Computed values

Pb<sub>4</sub>Ir<sub>2</sub>Pt<sub>2</sub>C<sub>3</sub>N (space group Fmmm) by PET-OMat-S (machine-learned potential) => mean atomic volume 20 Å³ per atom
ScRhCuAu (space group Pmmm) by r²SCAN => ρ 11.14 g cm⁻³, mean distance to the closest neighbouring atom 2.688 angstrom, cell length a 3.739 angstrom, lattice constant b 3.863 angstrom, length of lattice vector c 4.215 angstrom, mean Cu-site bond distance (CN = 12) 2.788 angstrom